Calculated properties

MoOI$_3$Cl in Cm, no. 8 was studied in rev-vdW-DF2 (remark: doubtful: the cell and its end members may not have kept one structure), where its energy relative to the composition-weighted average of MoOCl$_4$ and MoOI$_4$ in their I4 forms equals 5.625 meV atom⁻¹.